DFT results

| compound | case | method | remark | result |
|---|---|---|---|---|
| unsupported (110) nanosheet comprising 3 cationic layers of orthorhombic Pbcn-HfO₂ | indexing cell: 4.9 × 5.7 × 5.2 Å, adsorbates: none | HSE06 on r2SCAN+rVV10 geometries | not checked against measurements; the k-mesh can miss a band edge | electron affinity (from the bulk band edge, mean of both faces) 1.31 eV |
| polar o-phase (Pca21) ZrO₂ (111) film with 5 layers of metal ions and vacuum on both sides | spontaneous polarization along c, positive termination gains 1 F⁻ and negative termination has 1 O swapped for F, both per 46 Å² | r2SCAN+rVV10 | not checked against measurements; the k-mesh can miss a band edge | electron affinity (from the bulk band edge, polarization's positive face) 3.15 eV; electron affinity (from the bulk band edge, polarization's negative face) 2.80 eV |
| unsupported (110) nanosheet comprising 4 cationic layers of t-Hf₀.₅Zr₀.₅O₂ (P42/nmc) | clean symmetry-constrained slab with alternating Hf and Zr planes, indexed to a 3.6 Å × 3.6 Å × 5.2 Å cell | HSE06 on r2SCAN+rVV10 geometries | not checked against measurements; keeps its phase only while its symmetry is held; the k-mesh can miss a band edge | electron affinity (from the bulk band edge, mean of both faces) 3.11 eV |